Simulation summary

Task: estimate the r2SCAN meta-GGA result for the diamond-cubic Si Σ3 (55$\bar{1}$)/(117)[1$\bar{1}$0] ATGB (remark: may depend on the cell's size).
Answer: d$_{min}$(Si-Si) 2.31 Å

Task: estimate the rev-vdW-DF2 result for hexagonal tantalum disilicide.
Answer: nearest-neighbour Si-Si distance 2.564 Å, shortest silicon-tantalum distance 2.613 Å and nearest-neighbour Ta-Ta distance 3.252 Å

Task: estimate the r2SCAN meta-GGA result for Si on the Ti sublattice at the (011) twin in C54 TiSi$_{2}$ (0.88 solute atoms per nm², with a the shortest axis and c the longest).
Answer: closest Si-Si approach 2.43 Å, minimum Si-Ti internuclear distance 2.74 Å, Si solute Bader net charge -0.11 e and change in grain boundary normal expansion with respect to the clean boundary 0.02 Å

Q: What does r2SCAN meta-GGA give for molybdenum disilicide in I4/mmm, tetragonal (C11b structure, under a constant hydrostatic pressure of 8 GPa, in shear on (110) along [1-11], other stresses relaxed, stress and strain counted from the hydrostatic state)?
A: The shortest Si–Si bond length at peak stress among bonds present in the unstrained crystal is 2.47 Å, the length of the longest original Si–Si bond at the stress maximum is 2.94 Å, the minimum Mo–Si distance at maximum stress among atoms that are neighbors in the unstrained crystal is 2.5 Å and the longest Mo-Si distance at maximum stress among pairs that are neighbours in the undeformed lattice is 2.88 Å.